DFT results

Q: What does HSE06 hybrid DFT give for Sb on Si's site next to a vacancy of Si in diamond cubic Si (Fd-3m) (charge -2, spin 1/2, about D3d symmetry, nucleus: Si with 4 Si at 2.34 to 2.37 Å, 2.34 Å from the atom with the most spin, mean of 12 alike) (remark: probably depends on the cell's size; sensitive to the k-mesh; the isotropic part lacks core polarization)?
A: The isotropic ²⁹Si hyperfine coupling a is 4.56 MHz and the axial ²⁹Si hyperfine coupling b (A∥ = a + 2b) is 0.30 MHz.